DFT results

Calculations on Cu3Sn4O12 (copper tin oxide) (Im-3, no. 204) with r2SCAN meta-GGA yield a Drude plasma energy ħΩ_p of 0.86 eV, an RMS Fermi velocity of 0.66 ×10⁵ m/s, an interconnect figure of merit ρλ of 47.5 ×10⁻¹⁶ Ω m² and a degree of transport spin polarisation of 100 %.